Compound	Space group	Theory	Mean Cl-site bond distance (CN = 9) [Å]
K2HSCl	P21/m	r2SCAN	3.264